DFT results

HISS run on Ca₂MgSe₃ (calcium magnesium selenide) (Immm, orthorhombic) finished: computed lowest direct band-gap energy E_dir = 3.908 eV
HSE03 run on MgCuAs (magnesium copper arsenide) (P3m1, trigonal), (112̄0) facet, 6.2 Å film finished: computed lowest direct band-gap energy E_dir = 0.533 eV